Calculated properties

crystal  symmetry  functional  remark  theoretical band gap [eV]
TlCs₄Br₅  I4  HSE12s  -  4.79
PbLi₂GeSe₂S₂  Fmm2  GW (G₀W₀@r2SCAN)  doubtful: the result may have an error that comes from the set-up or the analysis  2.64